Si₂Ge₃C [#44] (+1% biaxial strain in the (001) plane, other dimensions held) was studied in MACE-MPA-0 (machine-learned potential) (remark: without LO-TO splitting), where its highest zone-center phonon equals 462 cm⁻¹.